First-principles data

compound	space group	functional	result
BaAu2SiSe4	I222	hybrid DFT (HSE06)	calculated minimum direct band gap 1.55 eV
BaZnOTe	P63mc	HSEsol	calculated minimum direct band gap 2.98 eV; calculated band gap with SOC 2.70 eV; theoretical density 5.74 g cm⁻³; signed distance to the hull of all other phases (positive above) 28 meV/atom
AlSnTaO6	P42nm, tetragonal	hybrid DFT (HSE06)	calculated minimum direct band gap 3.95 eV; calculated band gap with SOC 3.96 eV
CuMg2InTe4	I-42m	hybrid DFT (HSE06)	calculated minimum direct band gap 1.76 eV; calculated band gap with SOC 1.52 eV
Gd5Sc3O12	R-3	hybrid DFT (HSE06)	calculated minimum direct band gap 5.49 eV; calculated band gap with SOC 5.45 eV
SrMg2Te3	Pnma, orthorhombic	hybrid DFT (HSE06)	calculated minimum direct band gap 2.39 eV; calculated band gap with SOC 2.09 eV
half-Heusler HfCoAs	-	DFT (r2SCAN)	calculated minimum direct band gap 2.02 eV
CaCuN	Pmmm	DFT (r2SCAN)	calculated minimum direct band gap 0.32 eV
La15AuO24	I4/m, tetragonal	HSEsol	calculated minimum direct band gap 3.88 eV; calculated band gap with SOC 3.93 eV; theoretical density 6.70 g cm⁻³; signed distance to the hull of all other phases (positive above) 23 meV/atom
CsAgZrS3	P21/m, monoclinic	r2SCAN+rVV10	calculated minimum direct band gap 1.20 eV
RbAlGeO4	P31c, trigonal	hybrid DFT (HSE06)	calculated minimum direct band gap 5.69 eV
BaLu2O4	Pnma, orthorhombic	hybrid DFT (HSE06)	calculated minimum direct band gap 4.69 eV